Calculations on Cu3PS4 [Pmn21] with r2SCAN yield a crystal density of 4.24 g/cm³, an E_hull (compound itself excluded from the hull) of -64 meV/atom and an atomisation energy per atom of 3.73 eV/atom.
Calculations on Ta₇Nb₃C₅P₆ [P2/m, #10] with r2SCAN yield a crystal density of 10.26 g/cm³, an E_hull (compound itself excluded from the hull) of 74 meV/atom, an atomisation energy per atom of 7.12 eV/atom and a N(E_F) of 0.27 per eV per atom.
Calculations on Sr₆AlZr₂Ge₂TaO₁₈ [I4/m, #87] with r2SCAN yield a crystal density of 6.11 g/cm³, an E_hull (compound itself excluded from the hull) of 8 meV/atom and an atomisation energy per atom of 6.24 eV/atom.
With r2SCAN, we obtain for Al7Ta16NbO48 [Fmm2] a crystal density of 8.40 g/cm³ and an atomisation energy per atom of 7.14 eV/atom.